DFT results

amorphous HfO2 with 6.7 F/nm², top Hf atom (originally bonded to 5 F and 1 O) carrying 1 PMe3, in-plane supercell area: 1.19 nm2 by r2SCAN+rVV10 (remark: a state may be metastable; one patch of a glass that a learned potential made; the surface is metastable, as it has a lower form) => q_Bader(Hf) 2.73 e, total Bader charge of the ligands 0.23 e, outward movement of the Hf atom -0.46 Å, shortest bond distance from the Hf atom to the surface 2.01 Å, number of remaining Hf–surface bonds 7